We ran r²SCAN on an O vacancy holding one H in amorphous Ga-Zn oxide (Ga:Zn = 1:1) (charge +1, with H bonded to Ga at 1.67 Å, Ga at 1.73 Å, and 2.60 Å from the nearest O) (remark: a learned potential made the glass; this method's wavenumbers just missed their lab check) and found that its highest harmonic wavenumber of H is 1619 cm-1 and its Bader charge of H is -0.46 e.

When the gas-phase dissociative electron attachment e⁻ + Co(allyl)(CO) → Co(allyl)⁻ + CO is calculated with ωB97M-V//ωB97X-D3(BJ) (remark: not checked against measurements; a ground state's spin is unsure), the thermochemical threshold energy at 0 K is 1.04 eV.

We ran r2SCAN+rVV10 with PBEsol's Born charges and ε∞ on rutile-phase TiO$_{2}$ containing 2 Sc and 1 W in place of Ti atoms per 8 formula units (lowest arrangement found, stress-free, space group Imm2, the ideal rutile cell's axes a ≤ b, single domain at 0 K and fixed strain) (remark: this method missed its lab check; the cell is polar, so this may be a frozen ferroelectric's response; undoped rutile TiO2 comes out much too soft) and found that its mean static permittivity is 80.1, its static permittivity along a is 63.7, its static permittivity along b is 63.7 and its static permittivity along c is 113.

We ran LDA on monoclinic (P21/c) ZrO2 with Si on 6.25% of the cation sites and uncompensated vacancies on 1.56% of the O sites (stress-free, one quasi-random Zr30Si2O63 cell) (remark: not checked against measurements) and found that its shortest edge of the pseudocubic cell is 5.087 Å, its middle edge of the pseudocubic cell is 5.091 Å and its longest edge of the pseudocubic cell is 5.287 Å.

We ran harmonic transition-state theory on rev-vdW-DF2 on CH$_{2}$CH$_{2}$OH(a) → CHCH$_{2}$OH(a) + H(a) on the Co(0001) facet (remark: this method missed its lab check on barriers) and found that its log10 of the forward rate constant in s⁻¹ (200 °C) is 10.0, its log10 of the forward rate constant in s⁻¹ (300 °C) is 10.6, its log10 of the forward rate constant in s⁻¹ (400 °C) is 11.0 and its log10 of the backward rate constant in s⁻¹ (300 °C, per site at unit coverages) is 7.8.

We ran scalar-relativistic r2SCAN on a two-atom system of uncharged N and Ge in free space (lowest electronic state found, the interaction energy over the bare nuclei's repulsion) (remark: not checked against measurements) and found that its screening function (1.5 Å apart) is -0.00142.

We ran r2SCAN on HSE06 geometries on the gold-hydrogen pair (Au$_{\mathrm{Si}}$–H$_{\mathrm{i}}$) in c-silicon (charge -1, spin 1/2, about C1 symmetry, nucleus: Si with 3 Si at 2.31 to 2.36 Å, 1 Au at 2.43 Å and 1 H at 2.55 Å, 3.91 Å from the atom with the most spin) and found that its net spin on the atom (in its Voronoi cell) is 0.152 electrons.

When the reaction O-H* + TiCl4 → O-TiCl3* + HCl at a full inhibitor layer of bis(dimethylamino)dimethylsilane (bound by SiMe2(NMe2)2 + H* → SiC4H12N* + C2H7N; 2.1 per nm²), less one molecule per cell, on amorphous SiO$_{2}$ with 4.1×10¹⁴ OH/cm² (1.45 nm² cell) is calculated with HSE06-D3(BJ)//r2SCAN+rVV10 (remark: not checked against measurements; a higher saddle may lie on the way; an unconfirmed saddle; one patch of a glass that a learned potential made; the reference layer relaxed to a lower form; the slab has a lower form), the transition-state energy (relative to the separated reactants) is -0.01 eV and the activation barrier (from the adsorbed state) is 0.57 eV.

We ran LDA on antipolar orthorhombic (Pbca) Hf0.5Zr0.5O2 with Sc on 6.25% of the cation sites and F on 3.12% of the anion sites (stress-free, one quasi-random Hf15Zr15Sc2O62F2 cell) (remark: not checked against measurements) and found that its shortest edge of the pseudocubic cell is 4.966 Å, its middle edge of the pseudocubic cell is 5.021 Å and its longest edge of the pseudocubic cell is 5.189 Å.

We ran scalar-relativistic ωB97M-V on a two-atom system of uncharged V and Fe in free space (lowest electronic state found, classical scattering by the repulsive part of the potential, by centre-of-mass energy) (remark: not checked against measurements) and found that its momentum-transfer cross section (at 100 eV) is 2.79 Å², its momentum-transfer cross section (at 300 eV) is 1.77 Å², its momentum-transfer cross section (at 1000 eV) is 0.990 Å² and its momentum-transfer cross section (at 3000 eV) is 0.509 Å².

We ran harmonic transition-state theory on optB88-vdW//rev-vdW-DF2 on the fragmentation of adsorbed SiHN(CH$_{3}$)$_{2}$ into N(CH$_{3}$)$_{2}$ and SiH adspecies on Si-terminated NbSi$_{2}$(10-12) (remark: the same calculation in rev-vdW-DF2 missed its lab check on barriers; the barrier may be too low, as DFT didn't follow the whole path) and found that its log10 of the forward rate constant in s⁻¹ (200 °C) is 10.3, its log10 of the forward rate constant in s⁻¹ (300 °C) is 10.8, its log10 of the forward rate constant in s⁻¹ (400 °C) is 11.1 and its log10 of the backward rate constant in s⁻¹ (300 °C, per site at unit coverages) is 7.1.

When an Al atom (bonded to 2 C, and to O and Ru of the surface) of intact adsorbed AlHMe2 on 0.25 ML O(hcp)/Ru(0001)-(2×2) (coverage 0.99 per nm²) is calculated with r2SCAN on r2SCAN+rVV10 geometries (remark: partly dissociated, with a bond stretched by over 18%; at best metastable, as a reacted form is lower), the Bader charge of Al (ground state) is 2.28 e, the Bader charge of Al (with the core hole, counting its charge) is 2.23 e and the adsorbate's gain of Bader electrons with the core hole (which overstates the charge transfer) is 0.66.

We ran PBE0-D3(BJ) on gaseous SnMe3(NiPr2) and found that its dipole moment is 0.48 D, its HOMO energy is -5.54 eV, its calculated HOMO-LUMO gap is 5.19 eV, its zero-point energy is 793.7 kJ/mol, its standard entropy at 298 K is 570 J/(mol K) and its harmonic wavenumber of the strongest infrared band is 777 cm-1.

When CpH adsorbed on Al/Sc-terminated Al3Sc(111) is calculated with rev-vdW-DF2, the shortest bond from adsorbate C to surface Sc is 2.45 Å, the shortest bond from adsorbate C to surface Al is 2.30 Å and the longest C-C bond length within the adsorbate is 1.54 Å.

We ran ωB97X-D3(BJ) on gaseous MoO3⁺ (doublet, cation of: molybdenum trioxide) and found that its Hirshfeld charge on the Mo atom is 1.39 e, its least positive Hirshfeld charge on one O atom is -0.17 e, its most positive Hirshfeld charge on one O atom is -0.06 e, its Hirshfeld spin population on the Mo atom is -0.09, its lowest Hirshfeld spin population on one O atom is 0.08 and its highest Hirshfeld spin population on one O atom is 0.93.

We ran harmonic transition-state theory on rev-vdW-DF2 on the reaction HCO* → CO* + H* on Co/Si-terminated CoSi2(110) (remark: this method missed its lab check on barriers; the saddle is mainly another motion than the bond's breaking) and found that its log10 of the forward rate constant in s⁻¹ (200 °C) is 6.4, its log10 of the forward rate constant in s⁻¹ (300 °C) is 7.7, its log10 of the forward rate constant in s⁻¹ (400 °C) is 8.6 and its log10 of the backward rate constant in s⁻¹ (300 °C, per site at unit coverages) is 1.6.

When HBr(ads) on C54-TiSi$_{2}$(111) (Si-term., 8.8 Br/nm² preadsorbed) (1.36 nm² cell) is calculated with optB88-vdW//rev-vdW-DF2 (remark: the same calculation in rev-vdW-DF2 missed its lab check on clean surfaces; the surface itself rearranges; an adsorbed state may be short-lived; the layer has a lower arrangement that the search missed; the search may have missed a lower arrangement of the layer; may include a further rebuilding of the surface; the layer is metastable), the adsorption energy (negative if bound) is -0.30 eV and the change in adsorption energy from the clean surface (positive if weaker) is -0.01 eV.

When a substrate-free Hf$_{0.5}$Zr$_{0.5}$O$_{2}$ film 12 cation layers thick, cut parallel to the (011) plane of the non-polar Pbcn crystal (indexed on a 4.9 × 5.7 × 5.2 Å cell, Hf and Zr in alternate planes, bare) is calculated with r2SCAN+rVV10 (remark: not checked against measurements), the mean cation Bader charge in cation layer 1 (counted from the face with the higher vacuum level) is 2.57 e, the mean cation Bader charge in cation layer 2 (counted from the face with the higher vacuum level) is 2.65 e, the mean cation Bader charge in cation layer 3 (counted from the face with the higher vacuum level) is 2.68 e, the mean cation Bader charge in cation layer 4 (counted from the face with the higher vacuum level) is 2.68 e, the mean cation Bader charge in cation layer 5 (counted from the face with the higher vacuum level) is 2.68 e and the mean cation Bader charge in cation layer 6 (counted from the face with the higher vacuum level) is 2.68 e.

We ran r2SCAN+rVV10 on the reaction HCl(g) → HCl(surface, split or whole) on reconstructed hydroxylated hexagonal La$_{2}$O$_{3}$(0001) with OH groups after adsorption of 3.3 HCl/nm² (1.20 nm² cell) (remark: not checked against measurements; a rebuilt layer, which a real surface needn't reach) and found that its mean reaction energy (from zero up to this coverage) is -2.19 eV and its mean reaction energy (from 1.7 per nm² up to this coverage) is -2.01 eV.

We ran transition-state theory on r2SCAN+rVV10 on the reaction MoCl5 → MoCl4* + Cl* at a full inhibitor layer of bis(dimethylamino)dimethylsilane (bound by SiMe2(NMe2)2 + H* → SiC4H12N* + C2H7N; 1.8 per nm²), less one molecule per cell, on amorphous Al$_{2}$O$_{3}$ with 7.2×10¹⁴ OH/cm² (1.11 nm² cell, gas at 10 Pa) (remark: not checked against measurements; one patch of a glass that a learned potential made; the product can fall back, so it assumes a further step that takes 1 s; the slab has a lower form; with estimated vibrations) and found that its log10 of the net rate per site in s⁻¹, ignoring competing reactions (250 °C) is -3.4, its log10 of the net rate per site in s⁻¹, ignoring competing reactions (400 °C) is -3.6 and its log10 of the net rate per site in s⁻¹, ignoring competing reactions (550 °C) is -5.4.

We ran harmonic transition-state theory on RPBE//rev-vdW-DF2 on AlH$_{2}$(acac)(ads) → AlH$_{2}$(ads) + acac(ads) on Mo(110) (acac: acetylacetonate) (remark: DFT didn't follow the whole path) and found that its log10 of the forward rate constant in s⁻¹ (200 °C) is 10.4, its log10 of the forward rate constant in s⁻¹ (300 °C) is 10.9, its log10 of the forward rate constant in s⁻¹ (400 °C) is 11.2, its log10 of the backward rate constant in s⁻¹ (300 °C, per site at unit coverages) is 9.7 and its log10 of the reaction probability per collision from the gas (300 °C) is 0.0.

We ran transition-state theory on rev-vdW-DF2//r2SCAN+rVV10 on the reaction PH2* → PH* + H* (decomposition of an adsorbed fragment; the group's H moves to a surface Si atom that is two bonds from its site, and its P atom bonds to a surface Si atom that is bonded to its site) at the two atoms of one dimer (Si-PH2 and Si-H) on otherwise clean Si(001)-(2×1) with one subsurface Ge atom directly below the reaction site (2.36 nm² cell) (remark: r2SCAN+rVV10 missed its lab check on barriers; a bare dimer is flat rather than buckled in some state) and found that its log10 of the rate constant of crossing the barrier in s⁻¹ (400 °C) is 6.2, its log10 of the rate constant of crossing the barrier in s⁻¹ (600 °C) is 7.6, its log10 of the rate constant of crossing the barrier in s⁻¹ (800 °C) is 8.6 and its log10 of the rate constant of crossing the barrier in s⁻¹ (1000 °C) is 9.2.

When polar orthorhombic Hf$_{0.5}$Zr$_{0.5}$O$_{2}$ (space group 29) with cation-site Sc at 6.25% and compensating O vacancies on 1.56% of the O sublattice ((111) film at +3% biaxial strain, one quasi-random Hf15Zr15Sc2O63 cell) is calculated with r2SCAN+rVV10 (remark: not checked against measurements), the lattice constant a is 5.307 Å, the lattice constant b is 5.101 Å and the lattice constant c is 5.124 Å.

We ran optB86b-vdW on a stack of MoS2, MoS2 and WS2 (bottom to top) in AbA CaC BcB stacking (sites lettered from the bottom, anions in capitals, strained to a common lattice) (remark: not checked against measurements) and found that its lattice constant is 3.164 Å, its interlayer binding energy (per interface) is 25.19 meV/Å², its electrostatic potential step (vacuum above minus below) is 153.0 mV and its out-of-plane 2D polarization (positive upward) is 1.355 pC/m.

We ran LAK on r2SCAN geometries on a Zn atom (neighbours O at 1.95, 1.98, 2.01 and 2.04 Å; nearest metal Ga at 3.01 Å; 3.17 Å from the defect) at interstitial H (charge 0; as H on metal; nearest metals Zn at 1.6 Å, Ga at 2.6 Å, Zn at 3.2 Å, Ga at 3.4 Å and In at 3.4 Å) in amorphous In-Ga-Zn oxide (In:Ga:Zn = 1:2:1) (remark: a learned potential made the glass; the structure isn't a minimum in HSE06; this form is never the stable one in HSE06) and found that its net s spin on the atom (in its PAW sphere) is -0.002 electrons, its net p spin on the atom (in its PAW sphere) is -0.002 electrons and its net d spin on the atom (in its PAW sphere) is 0.003 electrons.

We ran PBE0-D3(BJ) on gaseous AlMe3(NMe3) and found that its Al-C distance (centre to ligand) is 1.983 Å, its Al-N distance (centre to ligand) is 2.093 Å, its intrinsic atomic orbital charge on the central Al is 1.04 e and its Bader charge on the central Al is 2.35 e.

When dissociative electron attachment to gas-phase SnOI yielding O⁻ and SnI is calculated with PBE0-D3(BJ)//ωB97X-D3(BJ) (remark: not checked against measurements), the thermochemical threshold energy at 0 K is 1.95 eV.

We ran transition-state theory on rev-vdW-DF2//r2SCAN+rVV10 on the etch step *Mg + *OH + HBr(g) → *Mg-Br + H2O(g) (HBr turning OH into H2O; once the site has reacted with 1 HBr) on clean MgO(100) (1.41 nm² cell) (remark: not checked against measurements; a barrierless path may exist; the products lie above the transition state) and found that its log10 of the rate of crossing the barrier in s⁻¹ (from the gas at 1 Torr, per free site, 250 °C) is -0.3, its log10 of the rate of crossing the barrier in s⁻¹ (from the gas at 1 Torr, per free site, 600 °C) is 1.1, its log10 of the rate constant of crossing the barrier in s⁻¹ (from the adsorbed state, 25 °C) is -3.2, its log10 of the rate constant of crossing the barrier in s⁻¹ (from the adsorbed state, 250 °C) is 3.8 and its log10 of the rate constant of crossing the barrier in s⁻¹ (from the adsorbed state, 600 °C) is 7.5.

When the perovskite phase of CaTiO$_{3}$ ((001) film at 0% biaxial strain, space group Pnma, pseudocubic axes a ≤ b) is calculated with GGA-PBEsol (remark: not checked against measurements), the lattice constant a is 3.804 Å, the lattice constant b is 3.804 Å, the lattice constant c is 3.807 Å, the volume per formula unit is 55.07 Å³, the mean bond angle at the anions that join octahedra is 153.8 degrees and the largest deviation of a cell angle from 90° is 1.1 degrees.

When the reaction O-H* + MoCl5 → O-MoCl4* + HCl at a full inhibitor layer of aniline (bound by aniline + OH* → C6H6N* + H2O; 2.7 per nm²), less one molecule per cell, on amorphous MoO$_{3}$, OH coverage 4.1 nm⁻² (native MoOx model) (1.46 nm² cell) is calculated with HSE06-D3(BJ)//r2SCAN+rVV10 (remark: not checked against measurements; one patch of a glass that a learned potential made), the reaction energy (from the separated reactants to the adsorbed products) is -1.51 eV.

When gaseous As(NH2)2⁻ (anion of: diamidoarsenic) is calculated with ωB97M-V//ωB97X-D3(BJ), the ground-state spin multiplicity is 1.

When the reaction AlH3I* + Cu* → AlH2I* + CuH* on Cu(111) is calculated with optB88-vdW//rev-vdW-DF2 (remark: this method puts whole depositions too far uphill; a bond is so stretched that an adsorbate may be little more than its pieces), the reaction energy (each species adsorbed separately) is 0.02 eV.